Simulation summary

At the HSE06+D3 level, Sb2Te5O16F8 (P1) shows an E<sub>f</sub> of -1.3 eV/atom. According to DFT-r2SCAN, VNa<sub>2</sub>KO<sub>4</sub> (I-42m, tetragonal) has an E<sub>f</sub> of -2.4 eV/atom. At the DFT-PBE level, Ca3Au4 (Immm) shows an E<sub>f</sub> of -0.8 eV/atom. At the DFT-r2SCAN level, Pb3Ta2Nb2O13 (Pmma) shows an E<sub>f</sub> of -2.6 eV/atom. According to DFT-r2SCAN, PtLa<sub>2</sub>CaGe<sub>2</sub> (Pnma, orthorhombic) has an E<sub>f</sub> of -1.0 eV/atom. At the DFT-r2SCAN level, Mg<sub>4</sub>PrCa (P4/nmm, tetragonal) shows an E<sub>f</sub> of -0.1 eV/atom. At the DFT-r2SCAN level, BeGa2O4 (Fd-3m) shows an E<sub>f</sub> of -2.2 eV/atom. At the r2SCAN+rVV10 level, BiHf<sub>2</sub> (I4/mmm, tetragonal) shows an E<sub>f</sub> of -0.2 eV/atom.